DFT results

LDA+SOC gives an atomically thin sheet of WMoS4 (+3% biaxial strain in its plane) an ionization energy of 5.93 eV.